When HfCuGa (space group P63/mmc) is calculated with r²SCAN, intrinsic part, bands filled at 300 K, the spin-Hall conductivity (SHC) at the r²SCAN level is -322 ħ/e S/cm.
We ran r²SCAN, intrinsic part, bands filled at 300 K on Na2Zn3Al (space group R-3m) and found that its spin-Hall conductivity (SHC) at the r²SCAN level is 66 ħ/e S/cm.
We ran r²SCAN, intrinsic part, bands filled at 300 K on TaNb4C5 (space group Immm) and found that its spin-Hall conductivity (SHC) at the r²SCAN level is -122 ħ/e S/cm.
We ran r²SCAN, intrinsic part, bands filled at 300 K on Zn2TlSb2 (space group I4cm) and found that its spin-Hall conductivity (SHC) at the r²SCAN level is 422 ħ/e S/cm.
We ran r²SCAN, intrinsic part, bands filled at 300 K on Hf2Zr3N4 (space group C2/m) and found that its spin-Hall conductivity (SHC) at the r²SCAN level is -332 ħ/e S/cm and its unconventional spin Hall conductivity (r²SCAN, spin polarisation along the spin flow) is 197 ħ/e S/cm.
When In4Sb3Se (space group I4/mmm) is calculated with r²SCAN, intrinsic part, bands filled at 300 K, the spin-Hall conductivity (SHC) at the r²SCAN level is 33 ħ/e S/cm and the unconventional spin Hall conductivity (r²SCAN, spin polarisation along the spin flow) is 76 ħ/e S/cm.